r²SCAN with independent particles and HSE06's gap, where absorption reaches 1 per μm gives chalcopyrite AgGaSe2 (I-42d) (gap: HSE06, wavelength: 589, thickness: 500) a photon energy at which absorption reaches 1 per μm of 1.54 eV.